Ni_Si at the (112)[1-10] symmetric tilt grain boundary in C11b WSi2, substituted for the most compressed Si atom, one solute atom per 0.82 nm² of grain boundary by r²SCAN (remark: not checked against measurements) => segregation energy from a substitutional site in bulk WSi2 (negative if bound) -0.33 eV